Calculated properties

crystal & space group & case & method & remark & result \\
\hline
gaseous Y(EtCp)2 & - & name: bis(ethylcyclopentadienyl)yttrium & ωB97X-D3(BJ) & - & zero-point energy 7.687 eV \\
SiCl2 adsorbed on the clean Rh(111) surface & - & molecular adsorption, coverage 1.01 nm⁻² & vdW-DF2 & at best metastable, as a reacted form is lower in r2SCAN+rVV10 & shortest Si_ads–Rh_surf bond distance 2.33 Å \\
Si2Cl6 adsorbed on H-terminated 4H-SiC(0001), with one H on each top Si atom & - & molecular adsorption, coverage 1.02 nm⁻² & HSE06-D3//r2SCAN+rVV10 & not checked against measurements & E_ads (negative for stable adsorption) -0.58 eV \\
Si1 Ta2 & I4/mcm, #140 & Ta excess of 0.2 at.% & PBEsol + dilute-defect thermodynamics & the same calculation in r2SCAN missed its lab check on diffusion in compounds; a lower path may exist & effective activation energy for Si-vacancy-mediated diffusion in the basal plane at 300 °C (formation + migration) 7.29 eV; Arrhenius activation energy of D_⊥c for the Si antisite-vacancy pair at 300 °C, including defect formation and migration 12.26 eV; Arrhenius activation energy of D_⊥c for the Ta antisite-vacancy pair at 300 °C, including defect formation and migration 6.27 eV; effective activation energy for Si interstitial-mediated diffusion in the basal plane at 300 °C (formation + migration) 9.26 eV \\
reaction Pt(MeCp)(CH3)2* → Pt(CH3)2* + (MeCp)* on Pt(111) & - & - & rev-vdW-DF2 & - & Pt-C bond length in the transition state (breaking bond) 2.43 Å; magnitude of the imaginary vibrational wavenumber at the saddle point, slab kept rigid 79 cm⁻¹; net atomic Bader charges summed over the adsorbate in the transition state 0.28 e; ZPE correction to E_a,fwd -0.07 eV \\
Al adatom on the Al-terminated (001) surface of Os2Al3-type Ru2Al3 & - & without reconstruction, thermodynamically most stable termination & PBEsol & the same calculation in r2SCAN missed its lab check on pure metals' adatoms; uses lower magnetic states in which it wasn't relaxed & activation energy for migration 0.25 eV; diffusion activation energy Q = E_f + E_m, stoichiometric crystal at 300 °C 2.22 eV \\
VN & P-6m2 & interstitial H, most stable site, H next to 3 V and 6 N, H taken from H2 gas & r2SCAN & not checked against measurements & dissolution energy neglecting zero-point vibrations 0.91 eV; heat of solution with zero-point correction 1.07 eV \\
low-density a-InGaZnO4 (ρ = 4.75 g/cm³) & - & O atom (bonded to 3 Ga; 2.65 Å from the defect) at an O vacancy holding two H (charge 0; as two H on metals; the missing O was bonded to 1 Ga and 2 Zn; nearest metals Ga at 1.8 Å, Zn at 2.0 Å, Zn at 2.8 Å, In at 2.9 Å and Ga at 3.7 Å) & r2SCAN & not checked against measurements; a learned potential made the glass; with the core hole its sign may differ & O 1s binding energy shift without final-state effects, relative to the O average in the defect-free film -0.24 eV; initial-state O 1s core-level binding energy shift relative to the same atom in the defect-free structure -0.58 eV \\
HCOOH* on hexagonal La2O3(0001) hydroxylated to 10.0 OH per nm² & - & coverage 0.83 per nm², reacted: split into CHO2 (on La) and H (on O), 1 O-H bond opened & ωB97M-V//r2SCAN+rVV10 & not checked against measurements; one of several forms of this termination; the surface is metastable, as it has a lower form; other products may be lower & reactive adsorption energy relative to the gas-phase molecule (negative = exothermic) -1.85 eV \\
H-covered Si(110) surface, apart from the reacting sites & - & reaction Si2H6(g) → Si2H5* + H* (dissociative adsorption) at two bonded surface atoms (bare Si and bare Si), slab model with a 1.25 nm² lateral cell & HSE06-D3(BJ)//r2SCAN+rVV10 with a CCSD(T) cluster correction & not checked against measurements & ΔE_ads before reaction (negative if bound) -0.51 eV; reaction energy relative to the separated reactants -2.48 eV \\
a-SiO2 surface terminated by 4.1 Si-CH3 nm⁻² & - & reaction HfCl4 → HfCl3* + Cl*, 10 Pa gas pressure, 1.45 nm² cell & transition-state theory on HSE06-D3(BJ)//r2SCAN+rVV10 & r2SCAN+rVV10 missed its lab check on sticking probabilities; an unconfirmed saddle; may include the release of crowding strain; one patch of a glass that a learned potential made; the slab may have a lower form; with estimated vibrations & log10 of the rate constant from the adsorbed state in s⁻¹ at 250 °C -5.9 \\
an isolated pair of neutral Mg and P atoms & - & lowest electronic state found, spin-unrestricted & scalar-relativistic MP2 & less sure, as one determinant describes the pair poorly; unlike r2SCAN's & number of excess majority-spin electrons at a distance of 2.2 Å 3 \\
hydroxylated m-HfO2(-111) with terminal and bridging OH coverages of 2.3 and 2.3 nm⁻² & - & C atom (bonded to H, 2 C and Co; one of 5 alike) of intact adsorbed CoCp(CO)2, surface concentration Γ = 0.76 nm⁻² & r2SCAN ΔSCF on r2SCAN+rVV10 geometries & its lab check passed, but had no case like this; a bond of the surface opens; less sure, as electrons probably drifted into a level that the hole pulls down & C 1s BE (vs. E_vac of the adsorbate-free surface, one-point calibration to experiment) 289.78 eV \\
H at an interstitial site in amorphous In-Ga-Zn oxide (In:Ga:Zn = 3:2:1 at. ratio) & - & - & HISS & a learned potential made the glass; not checked against measurements; some of its traps are shallow in r2SCAN, and may ionise in a larger cell & standard deviation across samples of the thermodynamic (+1/-1) transition level, each charge state at its most stable site 0.17 eV \\
Sr/Mo co-substituted ZrO2 (monoclinic, P21/c) with cation fractions of 6.25% and 6.25%, respectively & - & σ = 0, single SQS configuration, Zr28Sr2Mo2O64 & r2SCAN+rVV10 & - & average Born effective charge of Sr 2.65 e; average Born effective charge of Zr 5.36 e; average Born effective charge of Mo 6.58 e; average Born effective charge of O -2.63 e \\
non-crystalline In–Ga–Zn oxide with [In]:[Ga]:[Zn] = 1:1:4 & - & O atom (bonded to 1 In and 3 Zn; 3.89 Å from the defect) at an O vacancy (charge +2; the missing O was bonded to 1 In, 1 Ga and 1 Zn; nearest metals In at 2.3 Å, Zn at 2.5 Å, Ga at 2.7 Å, In at 3.4 Å and In at 3.5 Å) & LAK on r2SCAN geometries & such values missed their lab check; a learned potential made the glass & nuclear quadrupole coupling constant C_Q of ¹⁷O -2.51 MHz \\
F interstitial in an amorphous In-Zn mixed oxide (In:Zn = 1:1 by moles of metal) & - & at a site where it rests at charge -1 as a fluoride ion, with F bonded to Zn at 2.15 Å, In at 2.17 Å, Zn at 2.29 Å, Zn at 2.42 Å, Fermi level at the conduction band minimum, against ½F2 & HSE06 (relaxed in HSE06) & a learned potential made the glass; not checked against measurements; one site in one model & charged-state formation energy (q = -1) -2.70 eV \\
polar orthorhombic (Pca21) Hf0.5Zr0.5O2 with Cd on 9.38% of the cation sites and compensating vacancies on 4.69% of the O sites & - & stress-free, one quasi-random Zr15Hf14Cd3O61 cell & HSE06 & not checked against measurements; the polar phase is strongly distorted; a more distorted form of the stress-free polar phase is lower & calculated energy band gap (counting any defect levels) 4.92 eV \\
non-crystalline In–Ga–Zn oxide with [In]:[Ga]:[Zn] = 2:1:2 & - & O atom (bonded to 2 Ga and 1 Zn; 3.61 Å from the defect) at an O vacancy (charge +2; the missing O was bonded to 1 In and 2 Ga; nearest metals Ga at 2.6 Å, In at 2.7 Å, Ga at 2.8 Å, Zn at 3.3 Å and Ga at 3.3 Å) & HSE06 on r2SCAN geometries & such values missed their lab check; a learned potential made the glass & nuclear quadrupole coupling constant C_Q of ¹⁷O 4.58 MHz \\
amorphous Al2O3 with 7.2 OH groups/nm² & - & F atom (in a molecule with no bond to the surface; bonded to H; accepting 2 H bonds from O, donating an H bond to O) of intact adsorbed HF, surface concentration Γ = 0.90 nm⁻² & PBEsol ΔSCF on r2SCAN+rVV10 geometries & its lab check passed, but had no case like this; one small patch, and a learned potential made the glass; the surface is metastable, as it has a lower form; at best metastable, as a reacted form is lower & F 1s BE (vs. E_vac of the adsorbate-free surface, one-point calibration to experiment) 690.38 eV \\
gaseous AlBrCl2 & - & 10 Pa in 100 Pa of N2 & unimolecular rate theory on PBE0-D3(BJ) & the same calculation in ωB97M-V missed its lab check on main-group rates & log k upper limit (base 10, k in s⁻¹) for total one-step unimolecular decomposition at 100 °C -41.8; log k upper limit (base 10, k in s⁻¹) for total one-step unimolecular decomposition at 200 °C -30.3; log k upper limit (base 10, k in s⁻¹) for total one-step unimolecular decomposition at 300 °C -22.9; log k upper limit (base 10, k in s⁻¹) for total one-step unimolecular decomposition at 400 °C -17.7 \\
gas-phase reaction SeHBr → Se + HBr & - & - & ωB97M-V//PBE0-D3(BJ) & not checked against measurements; spin-contaminated; the products need a change of spin & ΔH^‡(298 K), single step 203.6 kJ mol⁻¹; activation Gibbs energy ΔG‡ at 298 K and 1 bar for a single step 202 kJ mol⁻¹; activation Gibbs energy ΔG‡ at 500 K and 1 bar for a single step 201 kJ mol⁻¹; activation Gibbs energy ΔG‡ at 700 K and 1 bar for a single step 201 kJ mol⁻¹ \\
gaseous HfF & - & name: hafnium monofluoride & binary-encounter-Bethe (BEB) theory on Hartree-Fock orbitals with an ωB97M-V threshold & not checked against measurements; its ionization threshold is unsure; Hartree-Fock's electronic state may differ from DFT's & σ_ion (total, electron impact, 50 eV) 6.45 Å²; σ_ion (total, electron impact, 70 eV) 6.43 Å²; σ_ion (total, electron impact, 100 eV) 6.06 Å²; σ_ion (total, electron impact, 200 eV) 4.74 Å²; σ_ion (total, electron impact, 500 eV) 2.81 Å²; σ_ion (total, electron impact, 1000 eV) 1.72 Å² \\
wurtzite GaN & P6_3mc, #186 & W_i, μ_tot(q = +1) = 1 μB, μ_tot(q = 0) = 0 μB & r2SCAN & the same atoms are lower as another defect; from an extrapolated curve; such barriers missed their lab check, and real ones can be far lower & hole capture barrier E_b (classical, CCD, initial charge state q = 0) 1.98 eV \\